{"compound": "Eu3B2O6", "space_group": "R-3c, #167", "system": "neutral B vacancy (V_B), 44-atom cell", "method": "PBE0", "remark": "doubtful: the k-mesh, or the interpolation on it, may be too coarse", "calculated gap between filled and empty levels [eV]": 0.945}
{"compound": "LaPdGeN", "space_group": "P4/nmm, #129", "system": "C-on-N substitution (C_N), 1 in 8", "method": "rMS-RPBEl", "density of states within about 0.4 eV of the Fermi level [states/eV per atom]": 0.367}
{"compound": "RbNaCuAs", "space_group": "P21/m", "system": "neutral Cu-on-As antisite, 32-atom cell, from the pure elements", "method": "N12", "formation energy [eV]": 3.28}
{"compound": "Mg3Cd2ZnSe6", "space_group": "P3m1", "system": "neutral Mg vacancy (site 1 of 3), 48-atom cell, from the pure elements", "method": "r²SCAN", "formation energy [eV]": 5.34}